First-principles data

We ran r2SCAN+rVV10 on HfRu2Ir2Ga3 (#122) and found that its crystallographic density D_x is 14.15 g/cc, its E_compound − E_competing phases is -23 meV/atom, its cohesive energy E_c is 6.23 eV atom⁻¹ and its density of states at the Fermi level is 0.18 per eV per atom.